Calculated properties

With r²SCAN ΔSCF on r²SCAN+rVV10 geometries, we obtain for a C atom (in CH3; bonded to 3 H, and to 3 W of the surface) of the adsorbed product of the step NMe2* → NMe* + CH3* (earlier: NMe2 is adsorbed alone) on bare W(110) slab (θ = 0.88 nm⁻²) (remark: its lab check passed, but had no case like this; the product may have lower forms) a core-level C 1s binding energy (from the Fermi level, calibrated to one measured line) of 284.48 eV.
With r²SCAN, we obtain for N diffusion along the coincidence interface of Cu(111) with O-terminated α-quartz SiO₂(0001) (periodic interface cell with 4:1 surface cells, 0° between the lattices, SiO₂ strain 2.8% × 2.8%) (remark: this method missed its lab check; an idealized interface) an energy of the substitutional N above the most stable state of N there of 0.00 eV.
With r²SCAN ΔSCF, we obtain for an In atom (with a share of the trapped electrons; neighbours O at 2.07, 2.17 and 2.18 Å; nearest metal In at 2.89 Å; 1.57 Å from the defect) at an O vacancy with one H 2.6 Å away (charge -1; as H on metal; the missing O was bonded to 2 In and 2 Zn; the metals nearest to the vacant site are In at 1.6 Å, In at 1.9 Å, Zn at 2.6 Å, Zn at 2.7 Å and Zn at 2.9 Å) in a-InGaZnO (In:Ga:Zn = 5:1:6) (remark: not checked against measurements; a learned potential made the glass; it may ionize in a larger cell; metals trap two of the electrons, and in HSE06 such forms are almost never as stable as charge +1; without the cell's charged background, about 0.2 eV higher per unit of positive charge) a core-level In 3d binding-energy shift (relative to its element's mean in the defect-free film) of -0.62 eV.
With r²SCAN ΔSCF, we obtain for a metal with a share of the trapped electrons at an O vacancy holding one H (charge -1; with two electrons trapped on metals) in a-InGaZnO (In:Ga:Zn = 2:1:1) (remark: not checked against measurements; a learned potential made the glass; without the cell's charged background, about 0.2 eV higher per unit of positive charge; most sites may ionize in a larger cell; some sites aren't minima in HSE06; some sites include a lasting rearrangement of the glass; most sites are probably less stable than at charge +1) a core-level Zn 2p binding-energy shift (relative to its element's mean in the defect-free film, mean over 5 sites where that is Zn) of 0.20 eV, a core-level Zn 2p binding-energy shift (relative to its element's mean in the defect-free film, lowest of 5 sites where that is Zn) of -0.23 eV and a core-level Zn 2p binding-energy shift (relative to its element's mean in the defect-free film, highest of 5 sites where that is Zn) of 0.41 eV.
With TASK on r²SCAN geometries, we obtain for the P-4m2 phase of Si₃Ge with gallium substituted for 1.56% of its germanium atoms (1.9×10²⁰ dopants per cm³) (ordered alloy, periodically repeated neutral dopants, lattice constants fixed at the undoped r2SCAN values, no SOC) (remark: the same calculation in HSE06 missed its lab check) a calculated change in the band gap (undoped host with as many holes in jellium) of 0.004 eV, an optical effective mass (undoped host with as many holes in jellium) of 0.287 m_e and a unscreened plasma energy (undoped host with as many holes in jellium) of 0.952 eV.
With PBEsol on HSE06 geometries, we obtain for Be on Al's site next to interstitial H in wurtzite AlN (P63mc) (charge -1, spin 1/2, about Cs symmetry) (remark: this charge is never the stable one) a net spin on all the Al atoms of 0.12 electrons, a net spin on all the Be atoms of 0.00 electrons, a net spin on all the H atoms of 0.47 electrons and a net spin on all the N atoms of 0.41 electrons.
Calculations on a Zn atom (bonded to 4 O and 1 H; to 5 O without the defect; 2.11 Å from the defect) at an O vacancy with one H 2.5 Å away (charge -1; as H on metal; the missing O was bonded to 2 In, 1 Ga and 1 Zn; the metals nearest to the vacant site are In at 1.8 Å, In at 1.9 Å, Ga at 2.3 Å, Zn at 2.5 Å and Zn at 3.7 Å) in a-InGaZnO (In:Ga:Zn = 1:3:2) with r²SCAN (remark: such values missed their lab check; a learned potential made the glass; metals trap two of the electrons, and in HSE06 such forms are almost never as stable as charge +1) yield a quadrupole coupling C_Q of ⁶⁷Zn of 11.7 MHz and a field-gradient asymmetry η of 0.81.
With HSE06 on r²SCAN geometries, we obtain for Hf_i at the core of the undissociated 60° dislocation in silicon (Fd3̄m, cubic) (Burgers vector 1/2⟨110⟩, line along ⟨110⟩, glide plane (111), core structure: glide set, with a 5/7 ring and its core atoms paired along the line, one defect per 15.4 Å of line) (remark: not checked against measurements) a most stable charge state (at the core, Fermi level at mid-gap) of 1 e, a most stable charge state (in the bulk, Fermi level at mid-gap) of 1 e, a transition level above the bulk valence band (+1/0, at the core) of 0.61 eV, a transition level above the bulk valence band (+3/+2, in the bulk) of 0.07 eV, a transition level above the bulk valence band (+2/+1, in the bulk) of 0.25 eV and a transition level above the bulk valence band (+1/0, in the bulk) of 0.95 eV.
With r²SCAN, we obtain for an O atom (bonded to 2 In and 2 Ga; 3.28 Å from the defect) at interstitial H (charge -1; as a hydroxyl; nearest metals Ga at 2.5 Å, Ga at 2.6 Å, Ga at 2.6 Å, In at 2.8 Å and In at 2.8 Å) in amorphous In-Ga-Zn oxide (In:Ga:Zn = 3:2:1) (remark: not checked against measurements; a learned potential made the glass; it may ionize in a larger cell; metals trap two of the electrons, and in HSE06 such forms are almost never as stable as charge +1; includes a lasting rearrangement of the glass; without the cell's charged background, about 0.2 eV higher per unit of positive charge; with the core hole its sign may differ) an initial-state O 1s binding-energy shift (relative to its element's mean in the defect-free film) of 0.32 eV and an initial-state O 1s binding-energy shift (relative to the same atom without the defect) of -0.28 eV.
Calculations on the band of the O-H stretch of weakly hydrogen-bonded OH bonded to Ga (one mode per cell) at the reacting site after the step O-H* + SiMe3(NMe2) → O-SiMe3* + HNMe2 on GaAs(110) with OH and H coadsorbed one per site on all first-layer Ga and As atoms respectively (supercell cross-section 1.4 nm²) with PBEsol (remark: not checked against measurements; the product may have lower forms; rough, from few k-points) yield an infrared intensity (per cell, summed over both in-plane directions) of 140 km/mol.
With r²SCAN+rVV10, we obtain for the band of the O-H stretch of hydrogen-bonded OH bonded to two Al (the 3rd highest in wavenumber of 4 such; one mode per cell) at the reacting site after the step O-H* + (O)2HfCl2* → (O)3HfCl* + HCl (earlier: HfCl4 binds at O-H and loses Cl as HCl, then the grafted group loses Cl as HCl to another O-H) on (0001)-oriented α-Al₂O₃ with a hydroxylated surface (15.3 bridging OH sites/nm²) (supercell cross-section 1.4 nm²) (remark: the product may have lower forms) a mean length of the stretching bonds of 0.962 Å, a Cartesian force constant between the bond's two atoms (along the bond) of 47.7 eV/Å² and a hydrogen-bond length from H to O of 2.00 Å.
With HSE06, we obtain for a defect pair of a nitrogen antisite on the boron site and oxygen incorporated on the nitrogen sublattice in h-boron nitride (at the measured lattice, charge 0, spin 1/2, about Cs symmetry, nucleus: B with 3 N at 1.43 to 1.44 Å, 2.43 Å from the atom with the most spin, mean of 2 alike) (remark: in a test radical the isotropic part was over 25% off the all-electron value) an isotropic ¹¹B hyperfine coupling a of 12.8 MHz and an axial ¹¹B hyperfine coupling b (A∥ = a + 2b) of 2.75 MHz.